Computed values

Task: estimate the hybrid DFT (HSE06) result for Ga8S8TeSe3 (Pmm2).
Answer: energy of mixing from Ga2S2Te and Ga2S2Se in the I41md structure 2.002 meV/atom

Task: estimate the PET-OMat-S (machine-learned potential) result for Ga4S4TeSe (Imm2).
Answer: energy of mixing from Ga2S2Te and Ga2S2Se in the I41md structure 0.338 meV/atom

Task: estimate the PBEsol+D3(BJ) result for Ga8S8Te3Se (Pmm2) (remark: doubtful: it includes the strain energy of another functional's geometry).
Answer: energy of mixing from Ga2S2Te and Ga2S2Se in the I41md structure 2.379 meV/atom